DFT results

Within DFT (LDA), InPt2Sc2 (P4/mbm, no. 127) (remark: doubtful) is found to have a density of states within about 0.2 eV of the Fermi level of 0.579 states/eV per atom. The (10-10) surface of CoW (R-3m, no. 166) (5.4 Å film) was studied in DFT-HSE06, where its density of states within about 0.2 eV of the Fermi level equals 0.506 states/eV per atom, its spin polarisation near the Fermi level equals -3.15 % and its largest spin moment on one atom equals 2.068 μB. Within DFT (LDA), a sheet of SbP (P-1) (4 layers) is found to have a density of states within about 0.2 eV of the Fermi level of 0.168 states/eV per atom. Within DFT-r2SCAN, a (110) film of Ru3PtGeSi3 (about 11 Å thick, with Pb for the outermost Si) (remark: doubtful) is found to have a density of states within about 0.2 eV of the Fermi level of 0.350 states/eV per atom.